Calculated properties

aluminum nitride (AlN), carbon-titanium pair (C(N)–Ti(Al)), charge state 0 by r²SCAN (remark: such values missed their lab check) => N 1s core-electron binding energy shift ΔCEBE referenced to defect-free bulk (initial-state model, mean of 3 atoms at a distance of 2.4 Å from the defect centre) 0.26 eV, N 1s core-electron binding energy shift ΔCEBE referenced to defect-free bulk (initial-state model, mean of 3 atoms at a distance of 3.9 Å from the defect centre) -0.10 eV, initial-state N 1s core-level shift ΔEB with respect to the perfect crystal for the atom at 4.0 Å from the defect centre 0.23 eV
beta-silicon nitride in #176, germanium-vacancy pair (Ge(Si)–V(N)), charge state +3, at the N site with 3 Si neighbors at 1.73 Å by r²SCAN (remark: such values missed their lab check) => initial-state N 1s core-level shift ΔEB with respect to the perfect crystal for the atom at 2.0 Å from the defect centre 2.49 eV, N 1s core-electron binding energy shift ΔCEBE referenced to defect-free bulk (initial-state model, mean of 2 atoms at a distance of 2.1 Å from the defect centre) 2.20 eV, initial-state ΔEB(N 1s) w.r.t. perfect crystal (avg. of 2 atoms at r = 3.0 Å from defect center, lower-valued of 2 site types at this r) 1.66 eV, initial-state chemical shift of the nitrogen 1s binding energy, referenced to the perfect lattice, for the atom with the higher value of 2 distinct kinds lying 3.0 Å from the centre of the defect 2.29 eV, initial-state N 1s core-level shift ΔEB with respect to the perfect crystal for the atom at 3.4 Å from the defect centre 1.99 eV, initial-state N 1s core-level shift ΔEB with respect to the perfect crystal for the atom at 3.7 Å from the defect centre 1.66 eV
gallium nitride (GaN), indium-gallium pair (In(Ga)–Ga(i)), charge state +3 by r²SCAN (remark: such values missed their lab check) => initial-state N 1s core-level shift ΔEB with respect to the perfect crystal for the atom at 0.2 Å from the defect centre 1.87 eV, initial-state N 1s core-level shift ΔEB with respect to the perfect crystal for the atom at 3.0 Å from the defect centre 1.60 eV, nitrogen 1s initial-state core-level shift (CLS) in binding energy with respect to the pristine crystal, for the one atom with the lower value among 2 inequivalent types 3.1 Å from the center of the defect 1.59 eV, mean N 1s BE shift vs. defect-free bulk in the initial-state approximation (2 atoms 3.1 Å from the defect centre, higher-valued of 2 groups at this distance) 1.88 eV, N 1s core-electron binding energy shift ΔCEBE referenced to defect-free bulk (initial-state model, mean of 3 atoms at a distance of 3.4 Å from the defect centre) 0.85 eV, initial-state N 1s core-level shift ΔEB with respect to the perfect crystal for the atom at 4.3 Å from the defect centre 1.78 eV